DFT results

| compound | space group | case | theory | remark | result |
|---|---|---|---|---|---|
| Zr2Cu2GeSiP2 | P-4m2 | neutral P-on-Cu antisite (site 2 of 2), 32-atom cell | DFT-LDA | - | DOS within ~0.4 eV of E_F 0.276 states/eV per atom |
| cubic Mn₂FeGe | No. 216 | (1 1 0) surface, d_slab = 4.0 Å | WC | - | vacuum work function 4.11 eV |
| tetragonal Sr₂TaNbN₂O₄ | No. 79 | - | r²SCAN | - | theoretical band gap 1.78 eV |
| monoclinic Cs₂NaVO₄ | No. 11 | neutral copper interstitial defect (Cuᵢ), 32-atom simulation cell, with respect to the elemental phases | HSE | doubtful: it includes the strain energy of another functional's geometry | formation energy E_f 3.33 eV |
| Co3Si | Pm-3m | neutral Si vacancy, 32-atom cell, Co-rich | GGA-PBEsol | - | formation energy E_f 3.00 eV |
| Ti3NiS6 | R-3 | (11-20) surface, 8.6 Å film | r²SCAN | - | DOS within ~0.2 eV of E_F 0.379 states/eV per atom |
| monoclinic Ge₅Si | No. 11 | (0 1 0) surface, hydrogen-terminated film, 6.0 Å thick | GGA-PBEsol | - | E_vac − E_VBM 4.58 eV |
| tetragonal MgZr₂Ti | No. 123 | neutral titanium self-interstitial (Tiᵢ), 36 atoms per supercell | r²SCAN+D3(BJ) | - | DOS within ~0.4 eV of E_F 0.853 states/eV per atom |